Relaxed structures from a DFT study of a neutral S atom on Si's site in clean Si(001)-2×1, with its top layer of Ge

They can include metastable forms and reference structures, such as a clean host or a free molecule. Learned potentials proposed many of the starting structures, and made any amorphous part.

A slab (Ge16H32SSi207), relaxed in r2SCAN+rVV10 with the first 64 atoms held:
256
Lattice="15.3748 0 0 0 15.3748 0 0 0 32.5" pbc="T T F"
H 1.133 1.922 6
H 2.711 1.922 6
H 4.977 1.922 6
H 6.554 1.922 6
H 8.82 1.922 6
H 10.398 1.922 6
H 12.664 1.922 6
H 14.242 1.922 6
H 1.133 5.766 6
H 2.711 5.766 6
H 4.977 5.766 6
H 6.554 5.766 6
H 8.82 5.766 6
H 10.398 5.766 6
H 12.664 5.766 6
H 14.242 5.766 6
H 1.133 9.609 6
H 2.711 9.609 6
H 4.977 9.609 6
H 6.554 9.609 6
H 8.82 9.609 6
H 10.398 9.609 6
H 12.664 9.609 6
H 14.242 9.609 6
H 1.133 13.453 6
H 2.711 13.453 6
H 4.977 13.453 6
H 6.554 13.453 6
H 8.82 13.453 6
H 10.398 13.453 6
H 12.664 13.453 6
H 14.242 13.453 6
Si 0 1.922 6.968
Si 3.844 1.922 6.968
Si 7.687 1.922 6.968
Si 11.531 1.922 6.968
Si 0 5.766 6.968
Si 3.844 5.766 6.968
Si 7.687 5.766 6.968
Si 11.531 5.766 6.968
Si 0 9.609 6.968
Si 3.844 9.609 6.968
Si 7.687 9.609 6.968
Si 11.531 9.609 6.968
Si 0 13.453 6.968
Si 3.844 13.453 6.968
Si 7.687 13.453 6.968
Si 11.531 13.453 6.968
Si 0 0 8.327
Si 3.844 0 8.327
Si 7.687 0 8.327
Si 11.531 0 8.327
Si 0 3.844 8.327
Si 3.844 3.844 8.327
Si 7.687 3.844 8.327
Si 11.531 3.844 8.327
Si 0 7.687 8.327
Si 3.844 7.687 8.327
Si 7.687 7.687 8.327
Si 11.531 7.687 8.327
Si 0 11.531 8.327
Si 3.844 11.531 8.327
Si 7.687 11.531 8.327
Si 11.531 11.531 8.327
Si 5.765 0 9.687
Si 9.609 -0.001 9.682
Si 13.453 0 9.687
Si 1.922 3.843 9.682
Si 5.766 3.843 9.687
Si 9.609 3.843 9.681
Si 13.453 3.843 9.687
Si 1.922 7.688 9.682
Si 5.765 7.688 9.687
Si 9.609 7.688 9.681
Si 13.453 7.688 9.687
Si 1.922 11.533 9.682
Si 5.766 11.531 9.687
Si 9.609 11.532 9.682
Si 13.453 11.532 9.687
Si 1.922 15.373 9.682
Si 1.922 1.92 11.037
Si 5.765 1.921 11.047
Si 9.609 1.921 11.037
Si 13.453 1.921 11.047
Si 1.922 5.766 11.037
Si 5.765 5.766 11.047
Si 9.609 5.766 11.036
Si 13.454 5.766 11.047
Si 1.922 9.611 11.037
Si 5.765 9.61 11.047
Si 9.609 9.61 11.037
Si 13.453 9.61 11.047
Si 1.922 13.453 11.042
Si 5.765 13.453 11.048
Si 9.609 13.453 11.039
Si 13.453 13.453 11.048
Si 0.006 1.92 12.4
Si 3.837 1.92 12.401
Si 7.693 1.92 12.4
Si 11.525 1.92 12.4
Si 0.006 5.765 12.401
Si 3.838 5.766 12.401
Si 7.693 5.765 12.399
Si 11.525 5.766 12.399
Si 0.007 9.611 12.401
Si 3.837 9.611 12.4
Si 7.693 9.611 12.4
Si 11.525 9.611 12.4
Si 0.004 13.453 12.406
Si 3.84 13.452 12.406
Si 7.693 13.452 12.403
Si 11.526 13.454 12.403
Si 0.008 0.002 13.765
Si 3.837 0.001 13.764
Si 7.699 0 13.762
Si 11.525 0.001 13.762
Si 0.009 3.841 13.758
Si 3.83 3.843 13.758
Si 7.692 3.842 13.757
Si 11.519 3.843 13.757
Si 0.014 7.688 13.758
Si 3.835 7.69 13.758
Si 7.699 7.688 13.757
Si 11.527 7.689 13.757
Si 0.007 11.53 13.764
Si 3.835 11.529 13.765
Si 7.694 11.53 13.762
Si 11.52 11.532 13.762
Si 1.923 -0.001 15.14
Si 5.77 0 15.103
Si 13.452 0.002 15.108
Si 1.919 3.842 15.139
Si 5.76 3.841 15.097
Si 9.605 3.841 15.133
Si 13.451 3.84 15.094
Si 1.925 7.689 15.139
Si 5.768 7.691 15.094
Si 9.613 7.691 15.133
Si 13.458 7.69 15.097
Si 1.92 11.532 15.14
Si 5.766 11.529 15.108
Si 9.606 11.534 15.14
Si 13.448 11.531 15.103
Si 9.612 15.372 15.14
Si 5.755 5.768 16.439
Si 13.464 5.763 16.439
Si 1.919 1.92 16.506
Si 5.763 1.924 16.455
Si 9.606 1.922 16.504
Si 13.448 1.929 16.459
Si 1.922 5.766 16.504
Si 9.609 5.766 16.494
Si 1.924 9.611 16.506
Si 5.77 9.602 16.459
Si 9.612 9.609 16.504
Si 13.455 9.607 16.455
Si 1.922 13.453 16.509
Si 5.767 13.454 16.456
Si 9.609 13.453 16.511
Si 13.452 13.451 16.456
Si 3.869 1.919 17.84
Si 7.661 1.914 17.84
Si 11.547 1.92 17.846
Si 15.345 1.92 17.84
Si 3.87 5.765 17.837
Si 7.652 5.769 17.814
Si 11.566 5.762 17.814
Si 15.348 5.766 17.837
Si 3.874 9.611 17.841
Si 7.671 9.611 17.846
Si 11.557 9.617 17.84
Si 15.35 9.612 17.84
Si 11.559 13.449 17.843
Si 3.872 13.456 17.84
Si 7.659 13.457 17.843
Si 15.346 13.45 17.84
Si 3.874 0.001 19.204
Si 7.626 0.001 19.21
Si 3.901 3.842 19.193
Si 15.347 3.844 19.196
Si 7.626 3.858 19.177
Si 11.606 3.86 19.196
Si 3.872 7.687 19.196
Si 7.612 7.671 19.197
Si 11.592 7.673 19.177
Si 15.318 7.689 19.193
Si 3.909 11.534 19.198
Si 7.664 11.535 19.201
Si 11.592 11.531 19.21
Si 15.344 11.53 19.204
Si 11.555 15.371 19.201
Si 15.309 15.372 19.198
Si 9.608 3.822 20.415
Si 9.611 7.709 20.415
Si 1.898 0 20.463
Si 9.59 0.022 20.472
Si 1.941 3.845 20.466
Si 1.902 7.686 20.466
Si 1.946 11.531 20.463
Si 9.628 11.508 20.472
Si 5.776 3.837 20.645
Si 13.443 7.694 20.645
Si 5.79 11.537 20.644
Si 13.428 15.368 20.644
Si 5.744 0.005 20.658
Si 13.48 3.835 20.651
Si 5.738 7.696 20.651
Si 13.474 11.526 20.658
S 9.61 5.766 21.664
Si 1.919 1.922 21.806
Si 9.588 1.945 21.843
Si 1.922 5.766 21.809
Si 1.924 9.61 21.806
Si 9.631 9.586 21.844
Si 1.922 13.453 21.803
Si 9.609 13.453 21.811
Si 13.444 1.909 22.037
Si 5.796 5.764 22.017
Si 13.422 5.767 22.017
Si 5.775 9.622 22.038
Si 5.774 13.454 22.045
Si 13.444 13.452 22.044
Si 5.78 1.926 22.054
Si 13.439 9.605 22.054
Si 0.071 1.786 23.302
Si 7.776 1.85 23.326
Si 3.768 2.058 23.302
Si 11.449 2.051 23.303
Si 3.789 5.642 23.304
Si 11.409 5.675 23.308
Si 0.055 5.889 23.304
Si 7.81 5.857 23.308
Si 0.076 9.473 23.302
Si 7.769 9.48 23.303
Si 3.773 9.745 23.302
Si 11.442 9.681 23.326
Si 3.768 13.329 23.301
Si 11.447 13.326 23.317
Si 0.076 13.577 23.301
Si 7.771 13.58 23.317
Ge 2.909 0.006 24.112
Ge 10.575 0.004 24.114
Ge 0.923 3.84 24.111
Ge 2.921 7.691 24.112
Ge 0.935 11.525 24.112
Ge 8.643 11.527 24.114
Ge 8.512 3.861 24.378
Ge 10.707 7.67 24.379
Ge 8.207 0.02 24.892
Ge 3.309 3.849 24.913
Ge 10.996 3.883 24.852
Ge 8.222 7.648 24.853
Ge 0.535 7.682 24.913
Ge 3.315 11.536 24.914
Ge 11.011 11.511 24.892
Ge 0.528 15.37 24.913

A slab (Ge16H32SSi207), relaxed in r2SCAN+rVV10 with the first 64 atoms held:
256
Lattice="15.3748 0 0 0 15.3748 0 0 0 32.5" pbc="T T F"
H 1.133 1.922 6
H 2.711 1.922 6
H 4.977 1.922 6
H 6.554 1.922 6
H 8.82 1.922 6
H 10.398 1.922 6
H 12.664 1.922 6
H 14.242 1.922 6
H 1.133 5.766 6
H 2.711 5.766 6
H 4.977 5.766 6
H 6.554 5.766 6
H 8.82 5.766 6
H 10.398 5.766 6
H 12.664 5.766 6
H 14.242 5.766 6
H 1.133 9.609 6
H 2.711 9.609 6
H 4.977 9.609 6
H 6.554 9.609 6
H 8.82 9.609 6
H 10.398 9.609 6
H 12.664 9.609 6
H 14.242 9.609 6
H 1.133 13.453 6
H 2.711 13.453 6
H 4.977 13.453 6
H 6.554 13.453 6
H 8.82 13.453 6
H 10.398 13.453 6
H 12.664 13.453 6
H 14.242 13.453 6
Si 0 1.922 6.968
Si 3.844 1.922 6.968
Si 7.687 1.922 6.968
Si 11.531 1.922 6.968
Si 0 5.766 6.968
Si 3.844 5.766 6.968
Si 7.687 5.766 6.968
Si 11.531 5.766 6.968
Si 0 9.609 6.968
Si 3.844 9.609 6.968
Si 7.687 9.609 6.968
Si 11.531 9.609 6.968
Si 0 13.453 6.968
Si 3.844 13.453 6.968
Si 7.687 13.453 6.968
Si 11.531 13.453 6.968
Si 0 0 8.327
Si 3.844 0 8.327
Si 7.687 0 8.327
Si 11.531 0 8.327
Si 0 3.844 8.327
Si 3.844 3.844 8.327
Si 7.687 3.844 8.327
Si 11.531 3.844 8.327
Si 0 7.687 8.327
Si 3.844 7.687 8.327
Si 7.687 7.687 8.327
Si 11.531 7.687 8.327
Si 0 11.531 8.327
Si 3.844 11.531 8.327
Si 7.687 11.531 8.327
Si 11.531 11.531 8.327
Si 1.922 -0.001 9.683
Si 5.766 0 9.687
Si 9.609 0 9.681
Si 13.453 0 9.686
Si 1.922 3.843 9.682
Si 5.766 3.844 9.687
Si 9.609 3.843 9.681
Si 13.453 3.843 9.687
Si 1.922 7.688 9.682
Si 5.766 7.688 9.687
Si 9.609 7.688 9.681
Si 13.453 7.688 9.687
Si 1.922 11.532 9.682
Si 5.766 11.531 9.686
Si 9.609 11.531 9.681
Si 13.453 11.531 9.687
Si 1.922 1.921 11.039
Si 5.766 1.922 11.047
Si 9.609 1.921 11.037
Si 13.453 1.921 11.047
Si 1.922 5.766 11.038
Si 5.765 5.766 11.047
Si 9.609 5.766 11.037
Si 13.453 5.765 11.047
Si 1.922 9.61 11.039
Si 5.765 9.61 11.047
Si 9.609 9.61 11.037
Si 13.452 9.609 11.047
Si 1.922 13.453 11.041
Si 5.766 13.453 11.047
Si 9.609 13.453 11.038
Si 13.453 13.453 11.047
Si 0.005 1.92 12.401
Si 3.84 1.921 12.401
Si 7.694 1.92 12.4
Si 11.525 1.92 12.4
Si 0.005 5.765 12.401
Si 3.839 5.767 12.402
Si 7.693 5.766 12.4
Si 11.525 5.765 12.4
Si 0.004 9.61 12.401
Si 3.839 9.611 12.402
Si 7.693 9.611 12.4
Si 11.525 9.611 12.401
Si 0.003 13.451 12.403
Si 3.841 13.454 12.404
Si 7.693 13.453 12.401
Si 11.525 13.453 12.401
Si 3.839 0.002 13.764
Si 7.695 -0.001 13.761
Si 11.52 -0.001 13.761
Si 0.01 3.842 13.76
Si 3.837 3.843 13.759
Si 7.699 3.843 13.757
Si 11.526 3.843 13.758
Si 0.007 7.688 13.758
Si 3.833 7.689 13.76
Si 7.692 7.688 13.758
Si 11.519 7.688 13.757
Si 0.005 11.529 13.765
Si 3.838 11.533 13.762
Si 7.698 11.531 13.761
Si 11.523 11.532 13.762
Si 0.007 15.373 13.76
Si 5.77 0.002 15.11
Si 1.925 3.842 15.136
Si 5.77 3.842 15.097
Si 9.613 3.841 15.134
Si 13.455 3.84 15.101
Si 1.919 7.689 15.136
Si 5.764 7.691 15.102
Si 9.605 7.69 15.134
Si 13.449 7.689 15.097
Si 1.922 11.533 15.135
Si 5.77 11.534 15.103
Si 9.611 11.534 15.139
Si 13.448 11.529 15.11
Si 1.922 15.372 15.135
Si 9.606 15.371 15.139
Si 13.449 15.371 15.101
Si 5.761 5.764 16.446
Si 13.456 5.767 16.445
Si 1.926 1.918 16.5
Si 5.775 1.929 16.46
Si 9.612 1.92 16.503
Si 13.455 1.918 16.453
Si 1.921 5.765 16.499
Si 9.609 5.766 16.496
Si 1.917 9.613 16.501
Si 5.764 9.613 16.456
Si 9.605 9.61 16.503
Si 13.443 9.602 16.46
Si 1.922 13.453 16.503
Si 5.772 13.453 16.46
Si 9.609 13.453 16.512
Si 13.448 13.454 16.458
Si 3.874 1.917 17.835
Si 7.675 1.923 17.849
Si 11.557 1.905 17.837
Si 15.353 1.914 17.831
Si 3.869 5.766 17.832
Si 7.659 5.762 17.826
Si 11.558 5.77 17.825
Si 15.348 5.765 17.832
Si 3.865 9.616 17.833
Si 7.662 9.626 17.841
Si 11.542 9.609 17.849
Si 15.344 9.614 17.835
Si 3.871 13.451 17.835
Si 11.555 13.455 17.848
Si 15.347 13.455 17.835
Si 7.665 13.451 17.851
Si 7.667 0.002 19.208
Si 15.347 -0.001 19.198
Si 3.874 3.842 19.187
Si 11.593 3.846 19.171
Si 15.328 3.838 19.182
Si 7.636 3.856 19.209
Si 3.889 7.691 19.184
Si 7.625 7.684 19.175
Si 11.58 7.675 19.209
Si 15.343 7.689 19.186
Si 3.872 11.532 19.198
Si 7.639 11.534 19.223
Si 11.553 11.531 19.206
Si 15.312 11.536 19.194
Si 3.906 15.37 19.194
Si 11.581 15.372 19.219
Si 9.637 3.787 20.441
Si 9.581 7.747 20.446
Si 9.622 0.01 20.499
Si 1.908 3.843 20.461
Si 1.933 7.689 20.461
Si 1.9 11.533 20.462
Si 9.601 11.524 20.501
Si 1.944 15.373 20.462
Si 5.741 3.825 20.64
Si 13.449 3.835 20.625
Si 5.767 7.696 20.629
Si 13.475 7.707 20.639
Si 13.431 11.54 20.639
Si 5.786 15.365 20.64
Si 13.477 -0.001 20.65
Si 5.741 11.531 20.651
S 9.6 5.768 21.661
Si 1.923 1.921 21.799
Si 1.917 5.766 21.799
Si 1.917 9.61 21.799
Si 1.922 13.453 21.805
Si 9.611 13.455 21.832
Si 9.616 1.929 21.866
Si 9.599 9.607 21.869
Si 5.759 1.903 22.031
Si 13.456 1.928 22.033
Si 5.776 5.765 21.988
Si 13.433 5.765 21.985
Si 5.761 9.603 22.035
Si 13.455 9.628 22.031
Si 5.767 13.451 22.042
Si 13.451 13.454 22.042
Si 11.403 5.864 23.242
Si 3.765 1.784 23.301
Si 11.474 1.803 23.32
Si 7.748 2.017 23.3
Si 0.082 2.054 23.295
Si 0.054 5.642 23.298
Si 7.796 5.673 23.259
Si 3.779 5.889 23.298
Si 3.759 9.476 23.296
Si 11.468 9.507 23.302
Si 0.075 9.747 23.299
Si 7.745 9.717 23.315
Si 0.077 13.323 23.301
Si 7.761 13.312 23.312
Si 3.766 13.581 23.302
Si 11.458 13.589 23.314
Ge 0.933 -0.001 24.11
Ge 2.916 3.839 24.105
Ge 10.576 3.828 24.098
Ge 0.919 7.691 24.106
Ge 8.614 7.694 24.139
Ge 2.909 11.53 24.11
Ge 10.593 11.544 24.099
Ge 8.625 15.356 24.098
Ge 8.207 3.881 24.834
Ge 10.998 7.642 24.833
Ge 10.984 0.007 24.9
Ge 0.533 3.848 24.904
Ge 3.302 7.683 24.905
Ge 0.531 11.533 24.914
Ge 8.235 11.518 24.893
Ge 3.31 15.371 24.915

A slab (Ge16H32SSi207), relaxed in r2SCAN+rVV10 with the first 64 atoms held:
256
Lattice="15.3748 0 0 0 15.3748 0 0 0 32.5" pbc="T T F"
H 1.133 1.922 6
H 2.711 1.922 6
H 4.977 1.922 6
H 6.554 1.922 6
H 8.82 1.922 6
H 10.398 1.922 6
H 12.664 1.922 6
H 14.242 1.922 6
H 1.133 5.766 6
H 2.711 5.766 6
H 4.977 5.766 6
H 6.554 5.766 6
H 8.82 5.766 6
H 10.398 5.766 6
H 12.664 5.766 6
H 14.242 5.766 6
H 1.133 9.609 6
H 2.711 9.609 6
H 4.977 9.609 6
H 6.554 9.609 6
H 8.82 9.609 6
H 10.398 9.609 6
H 12.664 9.609 6
H 14.242 9.609 6
H 1.133 13.453 6
H 2.711 13.453 6
H 4.977 13.453 6
H 6.554 13.453 6
H 8.82 13.453 6
H 10.398 13.453 6
H 12.664 13.453 6
H 14.242 13.453 6
Si 0 1.922 6.968
Si 3.844 1.922 6.968
Si 7.687 1.922 6.968
Si 11.531 1.922 6.968
Si 0 5.766 6.968
Si 3.844 5.766 6.968
Si 7.687 5.766 6.968
Si 11.531 5.766 6.968
Si 0 9.609 6.968
Si 3.844 9.609 6.968
Si 7.687 9.609 6.968
Si 11.531 9.609 6.968
Si 0 13.453 6.968
Si 3.844 13.453 6.968
Si 7.687 13.453 6.968
Si 11.531 13.453 6.968
Si 0 0 8.327
Si 3.844 0 8.327
Si 7.687 0 8.327
Si 11.531 0 8.327
Si 0 3.844 8.327
Si 3.844 3.844 8.327
Si 7.687 3.844 8.327
Si 11.531 3.844 8.327
Si 0 7.687 8.327
Si 3.844 7.687 8.327
Si 7.687 7.687 8.327
Si 11.531 7.687 8.327
Si 0 11.531 8.327
Si 3.844 11.531 8.327
Si 7.687 11.531 8.327
Si 11.531 11.531 8.327
Si 5.766 -0.001 9.687
Si 9.61 -0.001 9.681
Si 13.453 -0.001 9.687
Si 1.922 3.843 9.682
Si 5.765 3.843 9.687
Si 9.609 3.843 9.681
Si 13.453 3.843 9.687
Si 1.922 7.688 9.682
Si 5.766 7.688 9.687
Si 9.609 7.688 9.681
Si 13.453 7.688 9.687
Si 1.922 11.533 9.682
Si 5.765 11.532 9.687
Si 9.609 11.532 9.682
Si 13.453 11.532 9.687
Si 1.922 15.373 9.682
Si 1.922 1.92 11.037
Si 5.765 1.921 11.047
Si 9.609 1.921 11.037
Si 13.454 1.921 11.047
Si 1.922 5.766 11.037
Si 5.765 5.766 11.047
Si 9.609 5.766 11.036
Si 13.454 5.766 11.047
Si 1.922 9.611 11.037
Si 5.765 9.61 11.047
Si 9.609 9.61 11.037
Si 13.453 9.61 11.047
Si 1.922 13.453 11.042
Si 5.765 13.453 11.049
Si 9.609 13.453 11.039
Si 13.453 13.453 11.049
Si 0.007 1.92 12.401
Si 3.838 1.92 12.4
Si 7.693 1.92 12.4
Si 11.525 1.921 12.4
Si 0.006 5.765 12.401
Si 3.837 5.766 12.401
Si 7.693 5.765 12.4
Si 11.525 5.766 12.4
Si 0.006 9.611 12.4
Si 3.837 9.611 12.401
Si 7.693 9.611 12.4
Si 11.525 9.611 12.4
Si 0.004 13.452 12.406
Si 3.84 13.454 12.406
Si 7.693 13.453 12.403
Si 11.526 13.453 12.403
Si 0.007 0 13.764
Si 3.836 0.002 13.765
Si 7.694 0 13.762
Si 11.52 0.001 13.762
Si 0.014 3.842 13.758
Si 3.835 3.842 13.758
Si 7.699 3.842 13.757
Si 11.527 3.843 13.757
Si 0.009 7.689 13.758
Si 3.83 7.689 13.758
Si 7.692 7.688 13.757
Si 11.519 7.689 13.757
Si 0.008 11.529 13.765
Si 3.837 11.531 13.763
Si 7.699 11.531 13.761
Si 11.525 11.531 13.762
Si 1.921 -0.001 15.14
Si 5.766 0.002 15.109
Si 13.448 0 15.103
Si 1.925 3.842 15.139
Si 5.768 3.84 15.094
Si 9.614 3.84 15.133
Si 13.458 3.841 15.097
Si 1.918 7.689 15.139
Si 5.76 7.69 15.097
Si 9.605 7.691 15.133
Si 13.45 7.691 15.094
Si 1.923 11.532 15.14
Si 5.77 11.531 15.103
Si 9.612 11.534 15.14
Si 13.452 11.529 15.109
Si 9.606 15.372 15.14
Si 5.755 5.763 16.439
Si 13.464 5.768 16.439
Si 1.924 1.92 16.506
Si 5.771 1.929 16.46
Si 9.612 1.922 16.504
Si 13.455 1.923 16.455
Si 1.922 5.765 16.504
Si 9.609 5.766 16.494
Si 1.919 9.611 16.506
Si 5.763 9.608 16.455
Si 9.606 9.609 16.504
Si 13.447 9.602 16.46
Si 1.922 13.453 16.508
Si 5.767 13.451 16.455
Si 9.609 13.453 16.511
Si 13.452 13.455 16.455
Si 3.874 1.92 17.841
Si 7.672 1.92 17.847
Si 11.557 1.913 17.841
Si 15.35 1.919 17.84
Si 3.871 5.765 17.837
Si 7.653 5.762 17.814
Si 11.566 5.769 17.814
Si 15.348 5.766 17.837
Si 3.868 9.612 17.839
Si 7.661 9.619 17.84
Si 11.546 9.611 17.847
Si 15.345 9.611 17.841
Si 3.872 13.45 17.84
Si 7.659 13.449 17.842
Si 11.559 13.456 17.842
Si 15.346 13.456 17.84
Si 11.591 0 19.211
Si 15.344 0 19.204
Si 3.872 3.844 19.196
Si 15.318 3.843 19.193
Si 7.614 3.861 19.198
Si 11.593 3.857 19.177
Si 3.901 7.688 19.193
Si 7.625 7.674 19.176
Si 11.605 7.67 19.198
Si 15.347 7.687 19.196
Si 3.874 11.53 19.204
Si 7.627 11.531 19.211
Si 11.555 11.535 19.202
Si 15.309 11.535 19.197
Si 3.909 15.371 19.197
Si 7.664 15.371 19.201
Si 9.613 3.823 20.416
Si 9.605 7.709 20.415
Si 1.946 0 20.462
Si 9.626 0.022 20.474
Si 1.903 3.845 20.466
Si 1.942 7.686 20.466
Si 1.898 11.531 20.463
Si 9.591 11.509 20.475
Si 13.443 3.837 20.646
Si 5.776 7.694 20.645
Si 13.429 11.537 20.643
Si 5.79 15.369 20.643
Si 13.475 0.005 20.658
Si 5.739 3.834 20.652
Si 13.48 7.696 20.652
Si 5.744 11.526 20.658
S 9.61 5.766 21.664
Si 1.925 1.921 21.804
Si 9.633 1.946 21.842
Si 1.923 5.766 21.811
Si 1.92 9.61 21.804
Si 9.586 9.585 21.842
Si 1.922 13.453 21.804
Si 9.609 13.453 21.813
Si 5.776 1.908 22.037
Si 5.799 5.766 22.017
Si 13.422 5.765 22.018
Si 13.443 9.622 22.037
Si 5.774 13.452 22.044
Si 13.445 13.453 22.044
Si 13.44 1.926 22.053
Si 5.78 9.605 22.053
Si 3.773 1.789 23.3
Si 11.444 1.852 23.326
Si 7.772 2.049 23.302
Si 0.077 2.056 23.3
Si 0.055 5.64 23.305
Si 7.812 5.673 23.309
Si 3.791 5.891 23.305
Si 11.41 5.857 23.311
Si 3.767 9.475 23.3
Si 11.448 9.481 23.301
Si 0.071 9.741 23.3
Si 7.776 9.677 23.326
Si 0.075 13.326 23.302
Si 7.769 13.323 23.318
Si 3.768 13.58 23.302
Si 11.449 13.582 23.318
Ge 0.935 0.003 24.111
Ge 8.646 0.001 24.11
Ge 2.92 3.843 24.11
Ge 0.925 7.688 24.11
Ge 2.909 11.528 24.111
Ge 10.572 11.529 24.109
Ge 10.71 3.862 24.38
Ge 8.509 7.668 24.383
Ge 3.315 -0.001 24.912
Ge 11.013 0.022 24.892
Ge 0.535 3.846 24.913
Ge 8.225 3.88 24.853
Ge 3.31 7.685 24.912
Ge 10.995 7.651 24.853
Ge 0.529 11.532 24.912
Ge 8.206 11.508 24.891
